DFT results

We ran DFT (PBEsol) on TiSi2O6 (C222, orthorhombic) and found that its ΔE_f is -2.90 eV/atom.
When Sr2MnIn2O6 (I4/mmm, tetragonal) is calculated with PBE+U, the ΔE_f is -2.27 eV/atom.
We ran MACE-MPA-0 (machine-learned potential) on ordered SnSe0.75S0.25 (Pm-3m, cubic) and found that its ΔE_f is -0.42 eV/atom.
In the lab, Co3S4 (Fd-3m) shows a formation enthalpy of -359 kJ/mol (cubic, 298 K). When Co3S4 (cobalt(II,III) sulfide) (Fd-3m, cubic) is calculated with WC (remark: doubtful: it includes the strain energy of another functional's geometry), the ΔE_f is -0.58 eV/atom.
We ran PET-OMat-S (machine-learned potential) on CuMnV2Te7 (C2) (remark: doubtful: it relaxed to a cell whose proportions differ from the given one's by over 8%) and found that its ΔE_f is -0.04 eV/atom.
We ran DFT (PBE) on HfTaV4 (R-3m, rhombohedral) and found that its ΔE_f is -0.03 eV/atom.
When ordered Ga0.125Al0.875P (R3m, rhombohedral) is calculated with DFT-LDA (remark: doubtful: it includes the strain energy of another functional's geometry), the ΔE_f is -0.61 eV/atom.
We ran DFT (PBEsol) on Pt3CoGe2Si2 (Pm, monoclinic) and found that its ΔE_f is -0.59 eV/atom.
When AuPb2Sn2 (Ccc2, orthorhombic) is calculated with PBEsol+D3(BJ) (remark: doubtful: it includes the strain energy of another functional's geometry), the ΔE_f is -0.06 eV/atom.
We ran DFT-LDA on Sc2InN3 (C2/m, monoclinic) and found that its ΔE_f is -1.52 eV/atom.
We ran SevenNet-l3i5 (machine-learned potential) on Th5Sb3 (P63/mcm, hexagonal) and found that its ΔE_f is -0.69 eV/atom.
We ran DFT (PBE) on SnSeO5 (Pnma) and found that its ΔE_f is -0.81 eV/atom.
We ran SevenNet-0 (machine-learned potential) on ordered Ge0.125Si0.875C (P3m1, trigonal) and found that its ΔE_f is -0.19 eV/atom.
When InSb3Te6 (R3m) is calculated with DFT-LDA (remark: doubtful: it includes the strain energy of another functional's geometry), the ΔE_f is -0.16 eV/atom.
When WRu2 (Fd-3m, cubic) is calculated with RPBE (remark: doubtful: it includes the strain energy of another functional's geometry), the ΔE_f is 0.34 eV/atom.
When ordered Sc0.5Ga0.5N (R-3m, rhombohedral) is calculated with SCAN (remark: doubtful: it includes the strain energy of another functional's geometry), the ΔE_f is -1.15 eV/atom.